First-principles data

1. BeCo2Si(1 1 0) surface (No. 225), 7.5 Å film: PBEsol surface energy γ 2.67 J m⁻²
2. CdSb (Pbca), (001) surface, 4.3 Å film: WC surface energy γ 0.42 J m⁻²
3. Ta (Im-3m), (110) surface, 9.3 Å film: PBE surface energy γ 2.32 J m⁻²; vs experiment: Ta (Im-3m): mean surface energy 2.5 J/m² (solid-vapor, at the melting point)
4. ordered Hf0.5Zr0.5Se2(0 1 0) surface (No. 11), 7.9 Å film: PBEsol (remark: doubtful: it includes the strain energy of another functional's geometry) surface energy γ 0.86 J m⁻²